* amorphous phase of In-Ga-Zn-O with 1:4:1 cation stoichiometry, O atom (bonded to 2 Ga and 1 Zn; 3.56 Å from the defect) at interstitial H (charge -1; as a hydroxyl; nearest metals Ga at 2.4 Å, Ga at 2.5 Å, Ga at 2.6 Å, Ga at 3.0 Å and In at 3.1 Å): DFT (r2SCAN) (remark: such values missed their lab check; a learned potential made the glass; metals trap two of the electrons, and in HSE06 such forms are almost never as stable as charge +1) C_Q (e²qQ/h) of ¹⁷O 4.68 MHz, quadrupolar asymmetry parameter η_Q 0.44
* amorphous phase of In-Ga-Zn-O with 3:1:1 cation stoichiometry, O atom (bonded to 1 In and 2 Zn; 2.91 Å from the defect) at an O vacancy (charge +2; the missing O was bonded to 3 In and 1 Zn; nearest metals Zn at 2.1 Å, In at 2.3 Å, In at 2.4 Å, In at 2.6 Å and Ga at 3.8 Å): HSE06 on r2SCAN geometries (remark: such values missed their lab check; a learned potential made the glass) C_Q (e²qQ/h) of ¹⁷O 4.65 MHz
* a-InZnO (In:Zn = 2:1), O atom (bonded to 3 In; 3.44 Å from the defect) at an O vacancy (charge 0; the missing O was bonded to 3 In and 1 Zn; nearest metals In at 1.7 Å, In at 2.2 Å, Zn at 2.3 Å, In at 2.7 Å and Zn at 3.4 Å): HSE06 on r2SCAN geometries (remark: such values missed their lab check; a learned potential made the glass; it may ionize in a larger cell) C_Q (e²qQ/h) of ¹⁷O 2.19 MHz
* a-InZnO (In:Zn = 5:1), O atom (bonded to 4 In; 2.72 Å from the defect) at an O vacancy holding two H (charge 0; as two H on metals; the missing O was bonded to 3 In; nearest metals In at 1.8 Å, In at 2.3 Å, In at 2.4 Å, In at 3.1 Å and In at 3.3 Å): HSE06 on r2SCAN geometries (remark: such values missed their lab check; a learned potential made the glass; the sign means little, as η is near 1) C_Q (e²qQ/h) of ¹⁷O 2.45 MHz
* amorphous In-Ga oxide (In:Ga = 3:1), O atom (bonded to 3 In and 1 Ga; 2.66 Å from the defect) at an O vacancy holding two H (charge 0; as two H on metals; the missing O was bonded to 4 In; nearest metals In at 2.2 Å, In at 2.2 Å, In at 2.2 Å, In at 2.4 Å and In at 3.7 Å): HSE06 on r2SCAN geometries (remark: such values missed their lab check; a learned potential made the glass) C_Q (e²qQ/h) of ¹⁷O 2.70 MHz
* amorphous In-Zn oxide (In:Zn = 1:1), O atom (bonded to 4 In; 3.99 Å from the defect) at interstitial H (charge +1; as a hydroxyl; nearest metals Zn at 2.2 Å, In at 2.6 Å, In at 2.7 Å, In at 2.7 Å and In at 2.9 Å): DFT (r2SCAN) (remark: such values missed their lab check; a learned potential made the glass) C_Q (e²qQ/h) of ¹⁷O 2.94 MHz, quadrupolar asymmetry parameter η_Q 0.84
* amorphous In-Ga oxide (In:Ga = 1:2), O atom (bonded to 1 In and 2 Ga; 3.24 Å from the defect) at an O vacancy (charge 0; the missing O was bonded to 1 In and 2 Ga; nearest metals Ga at 1.7 Å, In at 1.8 Å, Ga at 2.4 Å, Ga at 3.4 Å and Ga at 3.4 Å): LAK on r2SCAN geometries (remark: such values missed their lab check; a learned potential made the glass; it may ionize in a larger cell) C_Q (e²qQ/h) of ¹⁷O 3.88 MHz
* amorphous phase of In-Ga-Zn-O with 2:1:3 cation stoichiometry, O atom (bonded to 3 In; to 3 In and 1 Zn without the defect; 2.45 Å from the defect) at an O vacancy (charge +2; the missing O was bonded to 3 In and 1 Zn; nearest metals In at 2.1 Å, In at 2.4 Å, In at 2.7 Å, Zn at 2.8 Å and Zn at 3.4 Å): HSE06 on r2SCAN geometries (remark: such values missed their lab check; a learned potential made the glass; includes a lasting rearrangement of the glass) C_Q (e²qQ/h) of ¹⁷O 3.93 MHz
* amorphous phase of In-Ga-Zn-O with 4:1:1 cation stoichiometry, O atom (bonded to 2 In, 1 Ga and 1 Zn; 2.96 Å from the defect) at an O vacancy with one H 2.9 Å away (charge -1; as H on metal; the missing O was bonded to 3 In and 1 Zn; the metals nearest to the vacant site are In at 1.9 Å, In at 2.1 Å, Zn at 2.2 Å, In at 2.2 Å and In at 3.6 Å): HSE06 on r2SCAN geometries (remark: such values missed their lab check; a learned potential made the glass; it may ionize in a larger cell; metals trap two of the electrons, and in HSE06 such forms are almost never as stable as charge +1) C_Q (e²qQ/h) of ¹⁷O -2.31 MHz
* amorphous phase of In-Ga-Zn-O with 5:1:6 cation stoichiometry, O atom (neighbours Zn at 1.87 Å (which has 4 O), In at 2.04 Å (5 O), In at 2.16 Å (6 O); 2.88 Å from the defect) at an O vacancy holding one H (charge -1; as H on metal; the missing O was bonded to 3 In and 1 Ga; nearest metals In at 2.2 Å, In at 2.6 Å, Ga at 2.7 Å, In at 2.8 Å and In at 3.3 Å): LAK on r2SCAN geometries (remark: such values missed their lab check; a learned potential made the glass; it may ionize in a larger cell; metals trap two of the electrons, and in HSE06 such forms are almost never as stable as charge +1; the sign means little, as η is near 1) C_Q (e²qQ/h) of ¹⁷O 3.11 MHz, quadrupolar asymmetry parameter η_Q 0.97
* a-GaZnO (Ga:Zn = 1:1), O atom (bonded to 2 Ga and 1 Zn; 3.69 Å from the defect) at an O vacancy (charge +2; the missing O was bonded to 2 Ga and 1 Zn; nearest metals Zn at 1.5 Å, Ga at 2.1 Å, Ga at 2.9 Å, Zn at 3.1 Å and Ga at 3.3 Å): HSE06 on r2SCAN geometries (remark: such values missed their lab check; a learned potential made the glass; includes a lasting rearrangement of the glass) C_Q (e²qQ/h) of ¹⁷O 5.31 MHz
* a-InGaO (In:Ga = 1:1), O atom (bonded to 3 Ga at 1.82 to 1.97 Å), sample 5, generated by quenching, no defect introduced: LAK on r2SCAN geometries (remark: such values missed their lab check; a learned potential made the glass) C_Q (e²qQ/h) of ¹⁷O 4.44 MHz